DFT results

monoclinic HfO2 (P21/c), C on O's site next to W on Hf's site, charge -1, at a 4-fold site of O, C1 symmetry; PBEsol at r²SCAN's lattice; bond length C-W (at the defect) 1.873 Å